Computed values

When Au3Cd2 (C2/m) (+0.5% uniaxial strain along [010]) is calculated with GGA-PBEsol, the density of states within about 0.2 eV of the Fermi level is 0.269 states/eV per atom, the energy relative to the unstrained cell is -0.001 meV/atom and the uniaxial stress, positive in tension is 0.185 GPa.